Simulation summary

| Crystal | Symmetry | Case | Method | Remark | Result |
|---|---|---|---|---|---|
| In-Ga-Zn oxide (amorphous, 3:2:1 metal atomic ratio) | - | O atom (bonded to 2 Ga and 1 Zn; 3.03 Å from the defect) at interstitial H (charge -1; as H on metal; nearest metals Zn at 1.8 Å, In at 1.9 Å, Ga at 2.6 Å, Ga at 3.0 Å and In at 3.0 Å) | HSE06 on r²SCAN geometries | such values missed their lab check; a learned potential made the glass; usually not the lowest form at this charge | oxygen-17 quadrupolar coupling C_Q 5.21 MHz |
| Pt substituted for one Ti atom 4.2 Å below the TiN(100) surface | - | - | RPBE on rescaled rev-vdW-DF2 geometries | the same calculation in rev-vdW-DF2 missed its lab check on pure metals | energy to replace one titanium atom with platinum using the elemental solids as reservoirs 7.14 eV |
| cluster of 4 Re atoms on the clean β-Mo2N(001) surface | - | - | DFT (PBEsol) | the same calculation in r2SCAN+rVV10 missed its lab check; reactions weren't searched for, so a lower one may exist | energy of a surface-bond-breaking form relative to the ground-state intact form -1.84 eV |
| substitutional H at the Ru site 2.2 Å below the Ru/Si-terminated (110) surface of CsCl-type RuSi | - | H against the vacancy wall, formation of the vacancy counted | RPBE on rescaled rev-vdW-DF2 geometries | the same calculation in rev-vdW-DF2 missed its lab check on pure metals | substitutional formation energy of H on the Ru site relative to ½ H2(g) and bulk Ru 2.57 eV; segregation energy relative to the equivalent site 4.2 Å below the surface (negative if this site is favored) -0.27 eV |
| adsorbate layer of CH3CH(CH2)CH3 on Ni2Al3(10-11) with Al termination | - | supercell area of 1.21 nm² | optB88-vdW//rev-vdW-DF2 | not checked against measurements; a forced packing, past saturation | E_form per adsorbate (mean, 5.8 nm⁻², reference states CH4(g), H2(g)) 2.32 eV; E_form per adsorbate (mean, 6.6 nm⁻², reference states CH4(g), H2(g)) 2.92 eV; E_form per adsorbate (mean, 8.3 nm⁻², reference states CH4(g), H2(g)) 4.81 eV |
| gallium arsenide GaAs | - | vacancy–silicon complex (Vac(As)–Si(As)), charge +1, spin 1/2, about Cs symmetry, nucleus: As with 4 Ga at 2.45 to 2.48 Å, 2.45 Å from the atom with the most spin | DD-PBE0 on HSE06 geometries | this charge is never the stable one | ⁷⁵As NQCC 25.6 MHz; integrated spin magnetization in the atom's Voronoi volume 0.038 electrons |
| gallium zinc oxide (amorphous, 1 Ga per 1 Zn) | - | 36 Zn atoms, pristine, quenched model 5 | r2SCAN meta-GGA | such values missed their lab check; a learned potential made the glass | absolute zinc-67 quadrupolar coupling C_Q averaged over all zinc atoms 23.5 MHz; average absolute nuclear quadrupole coupling constant (C_Q) of ⁶⁷Zn for the 3 sites with 3-fold oxygen coordination 47.4 MHz; average absolute nuclear quadrupole coupling constant (C_Q) of ⁶⁷Zn for the 26 sites with 4-fold oxygen coordination 21.1 MHz; average absolute nuclear quadrupole coupling constant (C_Q) of ⁶⁷Zn for the 6 sites with 5-fold oxygen coordination 21.3 MHz |
| amorphous In-Ga oxide (In:Ga = 1:2) | - | O atom (neighbours Ga at 1.77 Å (which has 4 O), In at 2.13 Å (4 O), In at 2.14 Å (6 O); 2.95 Å from the defect) at an O vacancy (charge 0; the missing O was bonded to 3 Ga; nearest metals Ga at 1.5 Å, In at 2.2 Å, Ga at 2.8 Å, Ga at 2.9 Å and Ga at 3.4 Å), 1 eV broadening, energy scale calibrated to ZnO's measured peak | LAK with a full core hole on r²SCAN geometries | not checked against measurements; a learned potential made the glass | X-ray absorption cross-section σ at O K-edge peak 1 of 2 0.95 Mb; oxygen K-edge photoabsorption cross section at peak 2 of 2 0.84 Mb |
| intact Si–O bond close to the interface between amorphous HfO2 and the amorphous SiO2 beneath it (model 2) | - | 0.7 Å into the amorphous SiO2 from interface 1, total charge 0, reaction: Si-O + H2 → Si-H + H-O | HSE06 hybrid DFT | one path at one site in one model; not checked against measurements | IS energy referenced to the separated reactants, neutral site and gas-phase H2 -0.01 eV; TS energy referenced to the separated reactants, neutral site and gas-phase H2 2.68 eV; formation energy of the final state from the neutral site and gas-phase H2 1.99 eV |
| 4H-SiC | P63mc | N on C's site next to S on C's site, 4H polytype, charge 0, spin 1/2, on the hexagonal site of C and the quasi-cubic site of C, about Cs symmetry, nucleus: Si with 3 C at 1.84 Å and 1 S at 2.33 Å, with the most spin | DD-PBE0 on HSE06 geometries | probably depends on the cell's size | integrated spin magnetization in the atom's Voronoi volume 0.219 electrons |
| gallium zinc oxide (amorphous, 5 Ga per 1 Zn) | - | Zn atom (bonded to 4 O; 3.71 Å from the defect) at an O vacancy (charge +2; the missing O was bonded to 3 Ga; nearest metals Ga at 1.5 Å, Ga at 2.0 Å, Ga at 2.8 Å, Ga at 3.0 Å and Ga at 3.4 Å) | r2SCAN meta-GGA | such values missed their lab check; a learned potential made the glass; the sign means little, as η is near 1 | ⁶⁷Zn C_Q 38.3 MHz; electric field gradient asymmetry parameter 0.91 |
| β-Si3N4 | P63/m, No. 176 | vacancy–hafnium complex (Vac(N)–Hf(Si)), N site type: 3 × Si at mean 1.73 Å, spin polarization 0 μB at q = -1 and 1 μB at q = -2, metastable minimum used for q = -2 | r2SCAN meta-GGA | such values missed their lab check | E_rel (q = -1, from the q = -2 geometry) 0.66 eV; HR factor, q = -1, starting at the q = -2 geometry 11; ħω_eff, charge state q = -1, along the -1/-2 configuration coordinate 46 meV; E_rel (q = -2, from the q = -1 geometry) 0.63 eV; HR factor, q = -2, starting at the q = -1 geometry 11; ħω_eff, charge state q = -2, along the -1/-2 configuration coordinate 46 meV |
| rearranged form of amorphous Al2O3 with F | - | one impact of a neutral 15 eV Ar atom, incident along the normal, aimed at a point 0.1 Å from the highest Al atom, on a line that passes 0.84 Å from F 1.3 Å above the top and 0.10 Å from Al at the top, slab at 0 K, at the moment of the greatest force on the projectile | RPBE on r²SCAN geometries | not checked against measurements; one trajectory, not a mean; a learned potential made the glass | potential energy U, with U = 0 for the slab at rest and the projectile infinitely far away 4.50 eV |
| W(110) slab with a p(2×1) array of O adatoms in threefold-coordinated hollows (½ monolayer) | - | surface W atom (bonded to 2 H, O and 10 W; 1.2 Å below the adsorbate-free surface's top heavy atom) beside the adsorbed product of the step H2 → H* + H* (H2 dissociates at a bond to H), areal coverage of 0.88 per square nanometer | r²SCAN on r²SCAN+rVV10 geometries | the product may have lower forms | Q_Bader of W (ground state) 0.65 e; QTAIM charge of W in the presence of the core hole, including the hole's charge 0.09 e |
| In-Ga-Zn oxide (amorphous, 2:1:1 metal atomic ratio) | - | O atom (neighbours Ga at 1.83 Å (which has 4 O), In at 2.13 Å (5 O), In at 2.16 Å (6 O)), melt-quench model no. 5, without defects, 1 eV smearing, energy calibration from the experimental ZnO peak position | r²SCAN with half a core hole | not checked against measurements; a learned potential made the glass | X-ray absorption cross-section σ at O K-edge peak 1 of 3 0.96 Mb; oxygen K-edge photoabsorption cross section at peak 2 of 3 1.02 Mb; photoabsorption cross-section σ at the 3rd of 3 O K-edge peaks 0.83 Mb |
| Ge dangling bond (backed by two Ge and one Si) with N in place of the Ge near the interface of SiO2 on relaxed Si0.25Ge0.75(001) | - | 0.5 Å from interface 2 on the Si0.25Ge0.75 side | HSE06 hybrid DFT | one site in one model | net spin polarization N↑ − N↓ in charge state -1 1 Bohr magnetons; shortest bond length of the N atom, to Si, charge state -1 1.752 Å; IAO charge of the N atom, charge state -1 -0.97 e; largest Hirshfeld atomic magnetic moment, on Ge, in charge state -1 0.18 Bohr magnetons |
| fluorinated bixbyite In2O3(111), with 3.4 F per nm² | - | reaction In* + 3 F* + 2 Hdmae(g) → In vacancy + InF(dmae)2(g) + 2 HF(g) (dmae = 2-dimethylaminoethoxide) at a top In atom (originally bonded to 3 O and 3 F), 1.78 nm² cell | ωB97M-V//r²SCAN+rVV10 | r2SCAN+rVV10 missed its lab check on which materials etch | overall reaction energy per atom removed 5.33 eV |
| elementary step *CH3CH2CH2 → *CH3CHCH2 + *H over Sc/Si-terminated ScSi(010) (lattice parameters ordered c < a < b) | - | - | harmonic transition-state theory on RPBE//rev-vdW-DF2 | - | log10(k_1/s⁻¹), forward step, T = 200 °C 6.3; log10(k_1/s⁻¹), forward step, T = 300 °C 7.6; log10(k_1/s⁻¹), forward step, T = 400 °C 8.5; lg(k_rev/s⁻¹) at 300 °C, site-normalised, unit coverages 11.3 |
| polar orthorhombic (Pca21) ZrO2 with La on 6.25% of the cation sites and compensating vacancies on 1.56% of the O sites | - | epitaxially strained to the (001) plane of the polar phase at +2% biaxial strain, in its own lowest-energy orientation, single Zr30La2O63 SQS | HSE06 on r²SCAN+rVV10 geometries | not checked against measurements | HOMO offset relative to the polar Pca2_1 film, with levels aligned at the anions -0.01 eV; conduction band minimum relative to that of the polar Pca21 film (aligned at the anions) 0.08 eV |
| scission of surface-bound CHCCCO into surface-bound CHCC and CO on Ir(100) | - | - | RPBE//rev-vdW-DF2 | not checked against measurements | ΔE of reaction with adsorbates at infinite separation -0.73 eV |
| F⁻-induced Sn–O bond scission in the SnO2 model cluster Sn(OH)3-OSn(OH)3 in water | - | 1 M etchant, 3 more waters treated explicitly, bond from the metal to the incoming group forms first | PBE0-D3(BJ)/SMD//B3LYP-D4 | this method missed its lab check; includes the metal's uptake of water; the metal may hold too few waters; forms with a further bridge, which can be much lower, were left out | complexation free energy at 25 °C (reactant complex minus separated reactants) -58.5 kJ mol⁻¹; activation free energy ΔG‡ from the isolated reactants to TS1 at 25 °C (H transfer with formation of the Sn-F bond) -46.6 kJ mol⁻¹; Gibbs free energy of the intermediate (bond intact, new non-water ligand on the metal) relative to the separated reactants at 25 °C -99.2 kJ mol⁻¹; Gibbs energy at 25 °C of the second transition state, where the tin–oxygen bond breaks, referenced to infinitely separated reactants -56.1 kJ mol⁻¹ |
| the reaction Rh(cyclo[CH2CH2CHCHCH2CHCHCH])* → Rh* + cyclo[CH2CH2CHCHCH2CHCHCH]* on Rh(100) | - | - | r²SCAN+rVV10//rev-vdW-DF2 | this method puts whole depositions too far uphill | ΔE of reaction with adsorbates at infinite separation -0.23 eV |
| pristine cobalt (0001) substrate | - | I atom (bonded to 3 Co of the surface; one of 4 alike) of reacted SiI4 (split into Si (on Co) and 4 × I (on Co)), areal coverage of 1.19 per square nanometer | r²SCAN ΔSCF on r²SCAN+rVV10 geometries | not checked against measurements; other products may be lower | I 3d5/2 binding energy shift relative to I bonded to Si in gas-phase SiI4 (work function of the adsorbate-free surface added) -2.02 eV; I 3d5/2 BE shift, initial-state part (adsorbate-free surface WF added, reference: I bonded to Si in gas-phase SiI4) 0.57 eV; I 3d5/2 BE shift due to final-state effects, referenced to I bound to Si in SiI4 vapor (WF of the adsorbate-free surface added to the BE) -2.59 eV |
| perovskite BaZrO3 with 2 Er for Zr and 1 O vacancy in 8 formula units | - | lowest arrangement found, stress-free, space group Pmm2, pseudocubic axes a ≤ b ≤ c | r²SCAN+rVV10 | this method missed its lab check; the cell is polar, so this may be a frozen ferroelectric's response | a-axis soft-mode frequency 77 cm-1; soft-mode frequency along the b axis 109 cm-1; frequency of the c-polarised soft phonon 101 cm-1; ratio of the soft-mode dielectric strength to the ionic permittivity along a 0.14; relative weight of the soft mode in the phonon part of the permittivity (E ∥ b) 0.12; fraction of the c-axis ionic permittivity due to the soft mode 0.11 |